Simulation summary

Calculations on a (100) thin film of CaPd$_2$InGa (approximately 9 Å thick, indexed in the ordered unit cell, with Al on the outermost Ga sites) with N12 yield a calculated bandgap energy of 0.0 eV.

With r²SCAN, we obtain for the (100) surface of MgZn$_2$S$_2$Te [#44] (thickness t = 10.0 Å) a calculated bandgap energy of 2.1 eV.

With rMS-RPBEl, we obtain for a (110) thin film of In$_2$Te (approx. thickness 12 Å, Au instead of the outermost In) a calculated bandgap energy of 0.0 eV.

Calculations on NbNi$_2$ [#139] with LDA yield a calculated bandgap energy of 0.0 eV.